Computed values

HSE predicts that Ba₂AlBiO₆ [Fm-3m] has a me* of 0.19 m_e. LDA predicts that CuAg₂C₃N₃Se₂S [Cm] has a me* of 0.50 m_e.